formula & space group & case & method & result \\
\hline
orthorhombic Sn$_{3}$CuAu$_{2}$ & Cmcm & - & r²SCAN & cell parameter a 4.267 Å; length of lattice vector b 22.25 Å; c 5.464 Å; crystallographic density D$_{x}$ 10.41 g/cm^3; average nearest-neighbor distance ⟨d$_{NN}$⟩ 2.734 Å; minimum nearest-neighbour distance 2.673 Å \\
monoclinic BiSn$_{5}$Mg$_{6}$ & C2/m & Ge$_{\mathrm{Sn}}$ (site 3 of 3), on 1 of 10 sublattice sites & r²SCAN & cell parameter a 9.589 Å; length of lattice vector b 14.62 Å; c 4.611 Å; average distance from the dopant site to its 12 nearest neighbors 3.185 Å; ΔV/V (per-atom volumes) -1.532 % \\
orthorhombic GeCu$_{2}$O$_{4}$ & Fddd & Mo$_{\mathrm{Ge}}$, on 1 of 4 sublattice sites & r²SCAN & cell parameter a 7.951 Å; length of lattice vector b 7.944 Å; c 9.903 Å; average distance from the dopant site to its 4 nearest neighbors 1.806 Å; ΔV/V (per-atom volumes) 3.099 % \\
triclinic H$_{4}$CdCN$_{2}$OCl$_{2}$ & P$\bar{1}$ & - & r2SCAN+D3(BJ) & cell parameter a 3.755 Å; length of lattice vector b 8.072 Å; c 9.697 Å \\